First-principles data

Q: What does r²SCAN give for H migration by the interstitial mechanism in TiSi2 (space group Cmcm) (at the highest saddle for diffusion within the (010) plane, H next to 1 Ti and 3 Si)?
A: The minimum H-Ti distance is 1.76 Å, the minimum H-Si distance is 1.78 Å, the distance from H to the nearest ideal Si lattice site is 1.65 Å and the H jump distance is 1.69 Å.

Task: estimate the r²SCAN result for H trapped at a vacancy of Ti in TiSi (space group Pnma) (H next to 3 Ti and 4 Si).
Answer: minimum H-Ti distance 1.95 Å, minimum H-Si distance 2.37 Å and off-centre distance of hydrogen from the closest ideal titanium site (vacated) 1.96 Å